Calculated properties

| compound | system | theory | remark | result |
|---|---|---|---|---|
| bare NiSi(010), in the setting Pnma, whose b is the shortest axis | surface Ni atom (bonded to 4 Si, and to C and Ni of the adsorbate; 0.3 Å above the adsorbate-free surface's top heavy atom) beside reacted Ni(CO)4 (split into C3NiO3 (on Ni and Si) and CO (on Ni)), coverage 0.89 per nm² | PBEsol ΔSCF on r2SCAN+rVV10 geometries | its lab check passed, but had no case like this; the thin slab distorts; the surface is metastable, as it has a lower form; its calibration, in a metal, may not carry over; other products may be lower | BE(Ni 2p3/2) relative to the Fermi edge with single-line experimental calibration 853.48 eV |
| clean NiAl(110) | surface Ni atom (bonded to 6 Al and 4 Ni, and to I of the adsorbate; 0.2 Å below the adsorbate-free surface's top heavy atom; one of 3 alike) beside reacted TiI4 (split into I3Ti (on Ni) and I (on Al and Ni)), at a coverage of 1.08/nm² | r2SCAN ΔSCF on r2SCAN+rVV10 geometries | its lab check passed, but had no case like this; other products may be lower | BE(Ni 2p3/2) relative to the Fermi edge with single-line experimental calibration 852.63 eV; ΔBE(Ni 2p3/2) vs. the substrate peak -0.25 eV; ΔBE_initial(Ni 2p3/2) vs. substrate peak -0.33 eV; final-state (screening) contribution to the Ni 2p3/2 binding energy shift from the substrate line 0.08 eV |